Simulation summary

- SrAg4P2 (R-3m): PET-OMat-S (machine-learned potential) lowest q = 0 optical phonon frequency ν_opt (minus sign if imaginary) 44.54 cm^-1
- Co3Al2Ge (Cmmm): r2SCAN+rVV10 electronic density of states near the Fermi level (within about 0.2 eV) 0.313 states/eV per atom, electron spin polarization in an energy window around E_F 42.57 %, largest local magnetic moment (spin contribution) 0.675 μB
- InGaAl2P2Sb2 (P2), (001)-plane biaxial strain: +1.2%: DFT-PBEsol E_strain 2.054 meV per atom, average in-plane stress (σ_xx + σ_yy)/2 (tensile > 0) 1.059 GPa
- Sr2Ru4Si2AsP (Amm2), -2% uniaxial strain parallel to [010]: DFT-PBEsol cell volume per atom 18 Å³/atom
- Cu2Al3 (P-3m1): DFT-r2SCAN ρλ along the c-axis 15.41 10⁻¹⁶ Ω m²
- NiHgF6 (R-3): LDA+U (remark: without LO-TO splitting) top zone-centre optical mode 658 cm^-1
- Co3PtGeSi3 (R3), in the Co3NiGeSi3 lattice: DFT-PBEsol lowest q = 0 optical phonon frequency ν_opt (minus sign if imaginary) 145.0 cm^-1
- Lu2NiZn (Fm-3m): DFT-r2SCAN electronic density of states near the Fermi level (within about 0.2 eV) 0.512 states/eV per atom, Fermi velocity averaged over the Fermi surface 5.428 10⁵ m/s, free-carrier plasma energy averaged over all directions 4.699 eV, ρ × λ (directional average) 13.00 10⁻¹⁶ Ω m²
- BaCaAuSb (F-43m): DFT-PBEsol directionally averaged hole effective mass (harmonic mean) 0.225 m0, VRH shear modulus G 15.06 GPa, isotropic Young's modulus in the Voigt–Reuss–Hill (VRH) scheme 40.42 GPa, C11 79.65 GPa, C12 24.30 GPa
- CuCd (Pnma): DFT-PBEsol ΔH_f 0.1 eV atom⁻¹
- LuAuOS (Cmme): DFT-r2SCAN (remark: without LO-TO splitting) top zone-centre optical mode 531 cm^-1
- NiGaP (F-43m), in the NiAlP lattice: DFT-r2SCAN (remark: without LO-TO splitting) top zone-centre optical mode 253 cm^-1
- CdInAlSe3Te (P1), +3.6% uniaxial strain along [100]: PET-OMat-S (machine-learned potential) cell volume per atom 31 Å³/atom
- Li2IrIn (F-43m): AM05 ΔH_f -0.2 eV atom⁻¹
- Sr4SnTe5 (I4/mmm), +1.5% axial strain along [001] at fixed cross-section: evGW0@PBEsol calculated minimum direct band gap 1.277 eV
- Hg4SSe2Te (P-4m2): DFT-PBEsol lowest q = 0 optical phonon frequency ν_opt (minus sign if imaginary) 15.90 cm^-1
- Ba3CdO4 (Cmmm): r2SCAN+D3(BJ) (remark: doubtful) directionally averaged hole effective mass (harmonic mean) 0.887 m0
- cubic MnZrF6, (001)-plane biaxial strain: +1%: PBEsol+U magnetic moment per atom 0.6 μB per atom
- Y2SiMoO8 (I-4): HSE06+BSE lowest direct exciton binding energy 0.999 eV, lowest bright exciton energy 2.988 eV, refractive index at λ = 589 nm from the Bethe–Salpeter equation 2.114
- TaNbCo3Cu (R3m), +3% biaxial strain in the (0001) plane: r2SCAN+SOC electronic density of states near the Fermi level (within about 0.2 eV) 1.018 states/eV per atom, E_strain 30.09 meV per atom, average in-plane stress (σ_xx + σ_yy)/2 (tensile > 0) 12.01 GPa
- Si4Ge3Sn (Pm): PET-OMat-S (machine-learned potential) lowest q = 0 optical phonon frequency ν_opt (minus sign if imaginary) 52.22 cm^-1
- Cu3Pt (Pm-3m): DFT-HSE06 electronic density of states near the Fermi level (within about 0.2 eV) 0.257 states/eV per atom
- Na2CrOCl5 (Cm): DFT-PBEsol ΔH_f -1.4 eV atom⁻¹
- ZrMoC2 (R3m): r2SCAN+SOC ΔH_f -0.5 eV atom⁻¹